DFT results

Task: estimate the harmonic transition-state theory on r²SCAN+rVV10//rev-vdW-DF2 result for the reaction RuO(chd)* → Ru(chd)* + O* on Ru(10-11) (chd: 1,3-cyclohexadiene) (remark: the same calculation in rev-vdW-DF2 missed its lab check on barriers).
Answer: log10 of the forward rate constant in s⁻¹ (200 °C) 7.9, log10 of the forward rate constant in s⁻¹ (300 °C) 8.9, log10 of the forward rate constant in s⁻¹ (400 °C) 9.6 and log10 of the backward rate constant in s⁻¹ (300 °C, per site at unit coverages) 6.8

Task: estimate the harmonic transition-state theory on rev-vdW-DF2 result for the reaction BH2Cl* → BH2* + Cl* on Mo(111) (remark: this method missed its lab check on barriers).
Answer: log10 of the forward rate constant in s⁻¹ (200 °C) 12.7, log10 of the forward rate constant in s⁻¹ (300 °C) 12.8, log10 of the forward rate constant in s⁻¹ (400 °C) 12.8, log10 of the backward rate constant in s⁻¹ (300 °C, per site at unit coverages) 2.2 and log10 of the reaction probability per collision from the gas (300 °C) 0.0

Q: What does harmonic transition-state theory on rev-vdW-DF2 give for the loss of one H atom from adsorbed SiHF3 to the Rh(211) surface, leaving SiF3* and H* (remark: this method missed its lab check on barriers; the path may rise further; it probably has a faster way to split; only an estimate, as no saddle converged)?
A: The log10 of the forward rate constant in s⁻¹ (200 °C) is 11.9, the log10 of the forward rate constant in s⁻¹ (300 °C) is 11.9, the log10 of the forward rate constant in s⁻¹ (400 °C) is 12.0, the log10 of the backward rate constant in s⁻¹ (300 °C, per site at unit coverages) is -0.4 and the log10 of the reaction probability per collision from the gas (300 °C) is -1.6.

Task: estimate the harmonic transition-state theory on optB88-vdW//rev-vdW-DF2 result for breakdown of Ir(CH2CCH2)(CO)3 already adsorbed on iridium (211) into Ir(CO)3* and CH2CCH2* (remark: the same calculation in rev-vdW-DF2 missed its lab check on barriers).
Answer: log10 of the forward rate constant in s⁻¹ (200 °C) 8.9, log10 of the forward rate constant in s⁻¹ (300 °C) 9.6, log10 of the forward rate constant in s⁻¹ (400 °C) 10.1 and log10 of the backward rate constant in s⁻¹ (300 °C, per site at unit coverages) -1.0

Q: What does harmonic transition-state theory on r²SCAN+rVV10//rev-vdW-DF2 give for C2 dissociation (C2* → 2 C*) on the mixed Al/Sc termination of Al3Sc(111) (remark: the same calculation in rev-vdW-DF2 missed its lab check on barriers; the surface itself rearranges)?
A: The log10 of the forward rate constant in s⁻¹ (200 °C) is -1.7, the log10 of the forward rate constant in s⁻¹ (300 °C) is 0.9 and the log10 of the forward rate constant in s⁻¹ (400 °C) is 2.7.

Q: What does harmonic transition-state theory on RPBE//rev-vdW-DF2 give for Ti(CH3)2* + H* → Ti(CH3)* + CH4* on Si-terminated C54-TiSi2(111) (remark: a lower path, on which other bonds change too, may exist)?
A: The log10 of the forward rate constant in s⁻¹ (200 °C, per site at unit coverages) is 6.1, the log10 of the forward rate constant in s⁻¹ (300 °C, per site at unit coverages) is 7.4, the log10 of the forward rate constant in s⁻¹ (400 °C, per site at unit coverages) is 8.4 and the log10 of the backward rate constant in s⁻¹ (300 °C, per site at unit coverages) is -3.2.

Q: What does harmonic transition-state theory on optB88-vdW//rev-vdW-DF2 give for the formation of Ti(N(CH3)2)2Cl* and AlCl4* from Ti(N(CH3)2)2Cl2* and AlCl3* on the Al termination of Al3Ti(110) (remark: the same calculation in rev-vdW-DF2 missed its lab check on barriers; further bonds break past the saddle)?
A: The log10 of the forward rate constant in s⁻¹ (200 °C, per site at unit coverages) is 5.8, the log10 of the forward rate constant in s⁻¹ (300 °C, per site at unit coverages) is 7.1, the log10 of the forward rate constant in s⁻¹ (400 °C, per site at unit coverages) is 8.0 and the log10 of the backward rate constant in s⁻¹ (300 °C, per site at unit coverages) is 9.9.